Within ωB97M-V//ωB97X-D3(BJ), gaseous Ru(allyl)(cod) (name: (allyl)(1,5-cyclooctadiene)ruthenium) is found to have a Ru 4d character of the vertically ionized orbital of 84 %, a C 2p character of the vertically ionized orbital of 10 % and a hole-orbital RMS radius (vertical ionisation) of 1.4 Å.

gaseous Ru(OH)2 (name: dihydroxoruthenium) was studied in ωB97M-V//ωB97X-D3(BJ), where its Ru 4d character of the vertically ionized orbital equals 46 %, its Ru 5s character of the vertically ionized orbital equals 28 %, its O 2p character of the vertically ionized orbital equals 22 % and its hole-orbital RMS radius (vertical ionisation) equals 1.5 Å.

Within ωB97M-V//ωB97X-D3(BJ), gaseous Ru(MeCp)(dmpd) (name: (2,4-dimethylpentadienyl)(methylcyclopentadienyl)ruthenium) is found to have a Ru 4d character of the vertically ionized orbital of 79 %, a C 2p character of the vertically ionized orbital of 16 % and a hole-orbital RMS radius (vertical ionisation) of 1.4 Å.

Within ωB97M-V//ωB97X-D3(BJ), gaseous Ru(PhEt) (name: (ethylbenzene)ruthenium) is found to have a Ru 4d character of the vertically ionized orbital of 69 %, a C 2p character of the vertically ionized orbital of 26 % and a hole-orbital RMS radius (vertical ionisation) of 1.6 Å.

gaseous RuCpMe(CO) (name: carbonyl(cyclopentadienyl)(methyl)ruthenium) was studied in ωB97M-V//ωB97X-D3(BJ), where its Ru 4d character of the vertically ionized orbital equals 80 %, its C 2p character of the vertically ionized orbital equals 11 % and its hole-orbital RMS radius (vertical ionisation) equals 1.4 Å.

Within ωB97M-V//ωB97X-D3(BJ), gaseous Ru(CNMe) (name: (methyl isocyanide)ruthenium) is found to have a Ru 4d character of the vertically ionized orbital of 100 % and a hole-orbital RMS radius (vertical ionisation) of 1.1 Å.

gaseous RuI(CO)4 (name: tetracarbonyliodoruthenium) was studied in ωB97M-V//ωB97X-D3(BJ), where its Ru 4d character of the vertically ionized orbital equals 41 %, its C 2p character of the vertically ionized orbital equals 17 %, its I 5p character of the vertically ionized orbital equals 15 %, its C 2s character of the vertically ionized orbital equals 12 %, its O 2p character of the vertically ionized orbital equals 8 % and its weight of the vertical-ionisation hole orbital outside the span of the occupied free-atom shells equals 5 %.

Within ωB97M-V//ωB97X-D3(BJ), gaseous Ru(CO)3(PF3) (name: tricarbonyl(trifluorophosphine)ruthenium) is found to have a Ru 4d character of the vertically ionized orbital of 61 %, a C 2p character of the vertically ionized orbital of 12 %, an O 2p character of the vertically ionized orbital of 9 %, a P 3p character of the vertically ionized orbital of 5 %, a P 3s character of the vertically ionized orbital of 4 % and a hole-orbital RMS radius (vertical ionisation) of 1.7 Å.